First-principles data

According to rev-vdW-DF2//r²SCAN+rVV10, H2O adsorbed on amorphous SiO2 with 2.1 OSiMe3 and 2.1 OH per nm² (coverage 0.69 per nm², intact) (remark: not checked against measurements; distant slab atoms move, so it may depend on the cell's size; one small patch, and a learned potential made the glass; the surface is metastable, as it has a lower form) has an energy of adsorption, negative when adsorption is favorable of -0.54 eV.

At the r²SCAN with semicore states level, an In atom (bonded to 4 O at 2.03 to 2.08 Å) in non-crystalline In–Ga–Zn oxide with [In]:[Ga]:[Zn] = 2:1:2 (non-defective cell, melt-quench realization 4) (remark: such values missed their lab check, which had only other elements; a learned potential made the glass) shows a C_Q(¹¹⁵In) of -199 MHz.

According to DD-PBE0 on HSE06 geometries, a vanadium substitutional in Si (elemental silicon) (charge 0, spin 1/2, about D2d symmetry, nucleus: Si with 3 Si at 2.35 Å and 1 V at 2.45 Å, 2.45 Å from the atom with the most spin, mean of 4 alike) (remark: the ground state is unsure; sensitive to the k-mesh) has a local spin population from Voronoi analysis of -0.042 electrons.

According to RPBE//rev-vdW-DF2, the surface reaction cyclo[CH₂CH₂CH₂CH₂CH₂CH₂]* → cyclo[CH₂CH₂CH₂CH₂CH₂CH]* + H* on a CsCl-type RuSi(110) surface terminated by both Ru and Si (remark: not checked against measurements) has a surface reaction energy ΔE, each adsorbate in its own cell of 0.91 eV.

At the HSE06 on r²SCAN geometries level, an O atom (neighbours Ga at 1.89 Å (which has 5 O), In at 2.15 Å (4 O), In at 2.22 Å (6 O); 3.09 Å from the defect) at an O vacancy (charge +1; the missing O was bonded to 1 In, 1 Ga and 1 Zn; nearest metals Ga at 1.7 Å, In at 2.0 Å, Zn at 2.3 Å, In at 3.2 Å and Zn at 3.4 Å) in non-crystalline In–Ga–Zn oxide with [In]:[Ga]:[Zn] = 4:2:3 (remark: a learned potential made the glass; this form is never the stable one in HSE06) shows a s-projected atomic spin population (PAW sphere) of 0.006 electrons and an on-site p spin magnetisation within the PAW radius of 0.086 electrons.

At the DD-PBE0 level, one added water molecule (whole or as two hydroxyls) in amorphous Ga-Zn oxide (Ga:Zn = 1:2) (at a site beside a void where it rests at charge 0 as two hydroxyls, with O bonded to Ga at 1.87 Å, Zn at 1.98 Å, and O bonded to Zn at 1.95 Å, Zn at 2.03 Å, Zn at 2.05 Å, Fermi level at the conduction band minimum, against water vapour) (remark: a learned potential made the glass; not checked against measurements, and a related check on crystals missed; without dispersion; one site in one model; includes a lasting rearrangement of the glass) shows an E_form, charge state 0 of -1.81 eV.

According to r²SCAN+rVV10, SiH3(NMe2) adsorbed on chlorinated monoclinic HfO2(-111), with 2.3 terminal Cl and 6.9 bridging Cl per nm² (molecularly adsorbed at 0.76 per nm²) has a deformation energy of the surface of 0.00 eV, a ΔE_def of the adsorbate of 0.01 eV, an interaction energy between the distorted adsorbate and distorted surface of -0.44 eV and an E_c^nl contribution to E_ads of -0.30 eV.

According to transition-state theory on r²SCAN+rVV10, the reaction O-H* + Ru(EtCp)2 → O-Ru(EtCp)* + EtCpH (Ru(EtCp)2 = bis(ethylcyclopentadienyl)ruthenium) at a full inhibitor layer of (dimethylamino)trimethylsilane (bound by SiMe3(NMe2) + H* → SiC3H9* + C2H7N; 3.4 per nm²), less one molecule per cell, on amorphous InGaZnO4 with 6.9 OH per nm² (1.16 nm² cell, gas at 10 Pa) (remark: not checked against measurements; one patch of a glass that a learned potential made; the slab has a lower form; with estimated vibrations) has an activation energy for reaction out of the adsorbed state from the Arrhenius equation at 250 °C of 4.03 eV, a log10 of the first-order pre-exponential factor for reaction of the adsorbed species in s⁻¹ at 250 °C of 12.7, a decadic logarithm of the rate coefficient in s⁻¹ for reaction out of the adsorbed state at 250 °C of -26.1, a log10(k_rev/s⁻¹) at 250 °C of 5.1 and a log10 of the reactive sticking probability at 250 °C of -38.4.

According to DFT-r2SCAN, TaN (P-6m2) (WC-type structure, under a constant hydrostatic pressure of 4 GPa, in shear on (0001) along [1-100], other stresses relaxed, stress and strain counted from the hydrostatic state) has a strain perpendicular to the slip plane at a shear strain of 1.4% of 0.0 %, a strain perpendicular to the slip plane at a shear strain of 3.5% of 0.1 %, a strain perpendicular to the slip plane at a shear strain of 7% of 0.2 %, a strain perpendicular to the slip plane at a shear strain of 10.5% of 0.5 %, a strain perpendicular to the slip plane at a shear strain of 14% of 0.9 % and a strain perpendicular to the slip plane at a shear strain of 16.1% of 1.1 %.

According to r²SCAN+rVV10, Ga/V co-substituted Hf₀.₅Zr₀.₅O₂ (monoclinic, P21/c) with cation fractions of 9.38% and 9.38%, respectively (fully relaxed Hf₁₃Zr₁₃Ga₃V₃O₆₄ supercell, one special quasi-random structure) has an effective coordination number around V of 4.4, an average bond distance of V to its bonded neighbors of 1.806 Å, an effective coordination number around O of 2.9 and an average bond distance of O to its bonded neighbors of 2.052 Å.

At the rev-vdW-DF2 level, C2H2 adsorbed on Si/Ti-terminated Ti5Si3(0001) (remark: this method missed its lab check; the program warned about an electronic state) shows an E_ad (negative = bound) of -4.37 eV and a reaction energy of formation from gaseous CH₄ and gaseous H₂ of 0.13 eV.

At the ωB97M-V//r²SCAN+rVV10 level, the reaction N-H* + HfCp(OMe)3 → N-Hf(OMe)3* + CpH (HfCp(OMe)3 = (cyclopentadienyl)trimethoxohafnium) on (3 NH₂ + 1 NH₃) per 4 top Al atoms on AlN(0001) (1.00 nm² surface unit cell) (remark: not checked against measurements; the polar slab has an unscreened field) shows a ΔE_r for forming the adsorbed products from the non-interacting reactants of -1.14 eV, a reaction energy between isolated reactants and isolated products of -0.73 eV, a net reaction energy with reactants and products at infinite separation and the surface annealed of -0.91 eV and a reaction energy for desorption of the gaseous product of 0.41 eV.

At the ωB97M-V/C-PCM//B3LYP-D4 level, the aqueous cleavage of the Ge-Ge bond of GeH(GeH3)(SiH3)-GeH3 (a cluster model of SiGe) by HF (3 further explicit waters, etchant at 1 mol/L, direct path with no adduct) (remark: this method missed its lab check; ωB97M-V's barriers for Ge and SiGe are far above those from measured etch rates) shows a free energy of activation ΔG_act (25 °C, max. rise from reactants or any prior minimum) of 177.8 kJ/mol and a log10 k (Eyring, per bond, k in s⁻¹, 25 °C, 1 M etchant) of -18.4.

At the HSE06 on r²SCAN geometries level, an O atom (neighbours In at 2.08 Å (which has 4 O), In at 2.16 Å (4 O), In at 2.31 Å (7 O), In at 2.34 Å (5 O); 2.4 Å from the defect) at an O vacancy (charge +1; the missing O was bonded to 3 In; nearest metals In at 2.0 Å, In at 2.1 Å, In at 2.5 Å, In at 3.4 Å and In at 3.7 Å) in In₂O₃ in the amorphous state (remark: not checked against measurements; a learned potential made the glass; this form is never the stable one in HSE06) shows a one-third of the trace of the ¹⁷O hyperfine tensor of -43.9 MHz, a principal ¹⁷O HFCC (smallest in magnitude) of -32.0 MHz, a ¹⁷O hyperfine coupling A_yy (intermediate-magnitude principal value) of -32.4 MHz and a principal value of A(¹⁷O) with the largest magnitude of -67.3 MHz.

At the DD-r²SCAN level, Cu_Zn-V_Zn in ZnO (zinc monoxide) (most stable configuration of each charge state) (remark: not checked against measurements) shows a charge-state transition level (-/0) referenced to the VBM of 1.27 eV, a pressure coefficient of the (0/-1) transition level relative to the valence band maximum of -13 meV/GPa and a linear pressure coefficient of E_CBM − ε(0/-1) of 29 meV/GPa.

At the r²SCAN+rVV10 level, Ru single atom on freestanding 1H-MoS₂ (monolayer) with a 21.8° tilt grain boundary of 5-7 dislocation cores and S-S bonds (at the global minimum of the potential energy surface) shows an atom-to-midplane distance of the sheet of 0.02 Å, a net Bader charge of Ru of 0.37 e, a r_min(Ru–S) of 2.28 Å and a r_min(Ru–Mo) of 2.68 Å.

According to RPBE//rev-vdW-DF2, CH2C(O)CHC(CH)O adsorbed on Mo(111) (remark: the same calculation in rev-vdW-DF2 missed its lab check) has a ΔE_f (vs. CH₄(g), H₂O(g), H₂(g)) of 5.59 eV.

At the PBE0-D3(BJ)//ωB97X-D3(BJ) level, the gas-phase DEA reaction CF₃CH₂CHF₂ + e⁻ → CHF₂CH₂CF₂ + F⁻ (parent molecule: 1,1,1,3,3-pentafluoropropane) (remark: not checked against measurements) shows a thermodynamic threshold (T = 0 K) of 2.00 eV.

According to rev-vdW-DF2, an ordered monolayer of the carboxylic acid C13H26O2 (R-COOH → RCOO* + H*, R = dodecyl, H* on a surface anion) on pristine (0001) face of the α polymorph of Al₂O₃ (remark: this kind of calculation missed its lab check) has a grafting density σ with minimum energy per molecule (σ = 2.56, 3.41 or 5.11) of 3.41 molecules/nm².

According to DFT-PBEsol, Cl-for-Al substitution at the Σ5 (210)[001] symmetric tilt grain boundary in RuAl of CsCl type (1 solute atom per 1.19 nm²) (remark: not checked against measurements) has a Rice-Wang strengthening energy per solute atom (positive = strengthening, negative = embrittling), solute left at its as-cleaved site of -1.63 eV.

At the DFT-r2SCAN level, off-center H on Si's site in NiSi2 (Fm-3m) (remark: the real crystal may never be dilute in its defects) shows an Ω_rel (supercell size: 192 sites) of -6.4 Å^3, a d_min(defect–Ni) of 1.57 Å, a H defect-atom offset from the site center, Δr of 1.10 Å and a QTAIM charge of the H defect atom of -0.41 e.

At the DFT-r2SCAN level, interstitial fluorine in amorphous indium gallium oxide (In:Ga = 2:1) (fluoride site in the -1 state, F–cation distances 2.19 Å (Ga), 2.25 Å (In), 2.32 Å (In), E_F at the CB edge, vs. ½F₂) (remark: a learned potential made the glass; not checked against measurements; one site in one model) shows an E_form, charge state -1 of -2.81 eV.

According to ωB97M-V//ωB97X-D3(BJ), the gas-phase dissociative ionization e⁻ + PhEt → Ph⁺ + C2H5 + 2 e⁻ (parent molecule: ethylbenzene) has a thermodynamic threshold (T = 0 K) of 12.42 eV.

According to B2GP-PLYP-D3(BJ)//ωB97X-D3(BJ), the gas-phase dissociative ionization e⁻ + AlCl(NCO) → AlCl + NCO⁺ + 2 e⁻ (remark: not checked against measurements) has a thermodynamic threshold (T = 0 K) of 15.01 eV.